When a free-standing 2D crystal of Al3BP4 is calculated with r2SCAN meta-GGA, the electron affinity is 3.69 eV. We ran WC on ordered AlP0.5Sb0.5(11-20) (#156) (4.1 Å film) and found that its electron affinity is 3.69 eV.